formula & system & theory & remark & result \\
\hline
atomic hydrogen on the silicon-terminated (112) face of tetragonal WSi2 precovered with fluorine at 4.8 atoms/nm² & 1.24 nm² cell & rev-vdW-DF2 & this method missed its lab check on clean surfaces & energy of formation from H2(g) -0.31 eV; ΔΔE_ads vs. clean surface (positive = weaker binding) 0.26 eV \\
Zr(cyclo[C(CH2)CHCHCHCH])(CH3O)(MeCp)(CH3) adsorbed on Si-terminated ZrSi2(021) (axes c < a < b) & - & r²SCAN+rVV10//rev-vdW-DF2 & the same calculation in rev-vdW-DF2 missed its lab check & reaction energy to form it from solid zirconium and gaseous CH4, H2O and H2 11.67 eV \\
CHC(O)CC(O)O on the (100) surface of iridium & - & rev-vdW-DF2 & this method missed its lab check & ΔEf (vs. CH4(g), H2O(g), H2(g)) 4.79 eV \\
Al(CH3)3F adsorbed on Pt(111) & - & r²SCAN+rVV10//rev-vdW-DF2 & the same calculation in rev-vdW-DF2 missed its lab check; a bond is so stretched that an adsorbate may be little more than its pieces & reaction energy to form it from solid aluminum and gaseous CH4, HF and H2 -2.21 eV \\
interstitial O in the near-interface region of the HfO2/GaN(0001) system & 1.0 Å into the amorphous HfO2 from interface 1, the Ga face, (0001), of GaN against HfO2, bonded to 2 Ga + 1 N at charge +2, bonded to 1 Ga + 2 Hf at charge -2, Fermi level at the VBM of GaN, against O2 molecules & HISS & one site in one model; its depth differs with its charge; not checked against measurements & E^f (q = +2) -1.28 eV; E^f (q = +1) -0.36 eV \\
interstitial H near SiO2 on Si-strained Si0.75Ge0.25(110) & 2.2 Å into the Si0.75Ge0.25 from interface 1, bonded to 2 Si at charge +1, bonded to 1 Si at charge -1, Fermi level at the VBM of Si0.75Ge0.25, against H2 molecules & HSE & one site in one model; not checked against measurements & E^f (q = +1) 0.80 eV; E^f (q = 0) 1.14 eV; E^f (q = -1) 1.80 eV \\
vacant O site in amorphous Sn–Zn oxide (Sn:Zn = 1:1) & mean over sites, Fermi level at the conduction band minimum, against ½O2 & HISS & a learned potential made the glass; not checked against measurements; some of its traps are shallow in r2SCAN, and may ionise in a larger cell & defect formation energy E^f[X^q] for q = 0 3.54 eV \\
one added water molecule (whole or as two hydroxyls) in amorphous In-Ga oxide (In:Ga = 1:5) & at a site beside a void where it rests at charge 0 as two hydroxyls, with O bonded to Ga at 1.92 Å, In at 2.15 Å, and O bonded to Ga at 1.95 Å, In at 2.18 Å, Fermi level at the conduction band minimum, against water vapour & DD-PBE0 & a learned potential made the glass; not checked against measurements, and a related check on crystals missed; without dispersion; one site in one model; includes a lasting rearrangement of the glass & defect formation energy E^f[X^q] for q = 0 -0.66 eV \\
F dopant at the O site of amorphous In-Ga-O with cation ratio In:Ga = 1:1 & mean over sites, Fermi level at the conduction band minimum, against ½F2 and ½O2 & HSE & a learned potential made the glass; not checked against measurements; some sites trap no further electrons & defect formation energy E^f[X^q] for q = +1 -0.76 eV \\
atomic H adsorbed on Al-terminated γ-TiAl(110) precovered with 4.4 Al(CH3) per nm² & 1.37 nm² cell & r²SCAN+rVV10//rev-vdW-DF2 & the same calculation in rev-vdW-DF2 missed its lab check on clean surfaces; the slab's lower magnetic state isn't used & energy of formation from H2(g) -0.02 eV; ΔΔE_ads vs. clean surface (positive = weaker binding) 0.62 eV \\
CH2 adsorbed on Co/Si-terminated CoSi(100) precovered with 6.8 CH3 per nm² & 1.17 nm² cell & rev-vdW-DF2 & this method missed its lab check on clean surfaces; the layer rearranges into a higher form than its reference, and a lower one may exist & energy of formation from CH4(g) and H2(g) 1.52 eV; ΔΔE_ads vs. clean surface (positive = weaker binding) 0.68 eV \\
near-interfacial H_i defect in a heterostructure of HfO2/SiO2 on Si0.75Ge0.25(001) epitaxially strained to Si & 1.3 Å into the amorphous SiO2 from interface 1, the upper (001) face of Si0.75Ge0.25 against SiO2, bonded to 1 Si at charge +1, bonded to 1 Si at charge -1, Fermi level at the VBM of Si0.75Ge0.25, against H2 molecules & HSE & one site in one model; its rebonding leaves an atom further out short of a bond; not checked against measurements & E^f (q = 0) 1.21 eV \\
Ru(acac)2 adsorbed on Al-terminated RuAl(100) precovered with 13.6 O per nm² & 1.61 nm² cell, acac: acetylacetonate & optB88-vdW//rev-vdW-DF2 & the same calculation in rev-vdW-DF2 missed its lab check on clean surfaces; the surface itself rearranges; the layer rearranges into a lower form than its reference; an adsorbed state may be short-lived; the layer has a lower arrangement that the search missed; the search may have missed a lower arrangement of the layer; may include a further rebuilding of the surface & reaction energy to form it from solid ruthenium and gaseous CH4, H2O and H2 9.41 eV \\
a Ga vacancy near the interface of SiO2 on the polar faces of Al0.25Ga0.75N & 1.2 Å into the Al0.25Ga0.75N from interface 2, the N face, (000-1), of Al0.25Ga0.75N against SiO2, at a site bonded to 4 N, Fermi level at the VBM of Al0.25Ga0.75N, against α-Ga & HSE & one site in one model; the defect moves or rebonds away from this site; a hybrid's energy for a metal is a doubtful reference; not checked against measurements & E^f (q = -1) 8.01 eV; E^f (q = -2) 9.89 eV \\
arsenic vacancy near the HfO2/GaAs(110) interface & 5.0 Å into the GaAs from interface 1, the upper (110) face of GaAs against HfO2, at a site bonded to 4 Ga, Fermi level at the VBM of GaAs, against grey As & HSE & one site in one model; not checked against measurements & E^f (q = +3) 2.98 eV; E^f (q = +2) 3.09 eV; E^f (q = +1) 2.78 eV; E^f (q = 0) 3.58 eV; E^f (q = -1) 4.29 eV \\
adsorbed CH2CHCH on the Al/Cu-terminated (001) facet of the η2 phase of CuAl (lattice parameters a > c > b) & - & r²SCAN+rVV10//rev-vdW-DF2 & the same calculation in rev-vdW-DF2 missed its lab check & energy of formation from CH4(g) and H2(g) 3.11 eV \\